Calculated properties

r²SCAN+U gives 2H-barium nickelate (P6_3/mmc) (remark: has imaginary modes) a most imaginary phonon frequency of -18 cm⁻¹, a highest phonon frequency ω_max of 668 cm⁻¹ and an ωLO,max at Γ of 668 cm⁻¹.
r²SCAN predicts that paraelectric barium aluminate (remark: has imaginary modes) has a most imaginary phonon frequency of -62 cm⁻¹, a highest phonon frequency ω_max of 981 cm⁻¹ and an ωLO,max at Γ of 981 cm⁻¹.
r²SCAN+rVV10 predicts that Sb2Te5 (C2/m) (remark: has imaginary modes) has a most imaginary phonon frequency of -7 cm⁻¹ and a highest phonon frequency ω_max of 187 cm⁻¹.
r²SCAN+U predicts that SrCa2CoF8 (P2/m) (remark: has imaginary modes) has a most imaginary phonon frequency of -97 cm⁻¹, a highest phonon frequency ω_max of 455 cm⁻¹ and an ωLO,max at Γ of 453 cm⁻¹.